Simulation summary

TiW3Al2C2 (space group P-6m2, No. 187) by MACE-MPA-0 (machine-learned potential) → bulk modulus 202 GPa
Zr5TiN6 (space group Pmmm, No. 47) by PET-OMat-S (machine-learned potential) → shear modulus (Hill average) 130.1 GPa, Young's modulus (Hill average) 330.2 GPa, Poisson's ratio (Hill average) 0.269, longitudinal speed of sound in a polycrystal 7.713 km/s, transverse speed of sound in a polycrystal 4.336 km/s, elastic Debye temperature 631.7 K
zeta-Nb2O5 by MACE-MPA-0+D3(BJ) (machine-learned potential) → formation energy -2.71 eV/atom; vs measured: Nb2O5 (phase not stated): formation enthalpy = -1898.7 kJ/mol
Ga4AlN5 (space group R3m, No. 160) by PET-MAD-S 1.6 (machine-learned potential) → lowest optical phonon at the zone centre (negative if imaginary) 91.99 cm⁻¹
4H-Ge (space group P63/mmc), -3% biaxial strain in the (0001) plane by Tersoff (force field) (remark: without LO-TO splitting) → highest zone-center phonon frequency 356 cm-1; vs measured: unstrained Ge (diamond, Fd-3m): highest zone-centre phonon = 300.7 cm⁻¹ (single crystal, 298 K, Raman scattering)
HgCu2 (space group P-3m1, No. 164) by GGA-PBEsol → density of states within about 0.2 eV of the Fermi level 0.280 states/eV per atom
InGaSeTe (space group Fmmm, No. 69) by r²SCAN → volume 28.8 Å³/atom
HfCrN2 (space group P-3m1, No. 164) by WC → density of states within about 0.2 eV of the Fermi level 0.336 states/eV per atom, mean Fermi velocity 3.476 10⁵ m/s, spin polarisation near the Fermi level 27.25 %, largest spin moment on one atom 2.161 μB